First-principles data

Compound, Space group, System, Method, Result
BeS2Zn, "R3m, #160", "(11-20) surface plane, 3.6 Å slab", DFT-PBEsol, mean distance to the nearest neighbour 2.066 Å; distance between the film's outermost nuclei 2.322 Å; shortest distance between two atoms 2.001 Å
AlGaP2, "P3m1, #156", "(11-20) surface plane, 7.8 Å slab", DFT-PBE, ionization energy 5.69 eV
MgO2Zn, "Pmn21, #31", "(100) surface plane, 8.2 Å slab", DFT-PBEsol, ionization energy 5.75 eV
Mg3O5Zn2, "C2/m, #12", -, DFT (LDA), lowest optical phonon at the zone centre (negative if imaginary) 141.8 cm⁻¹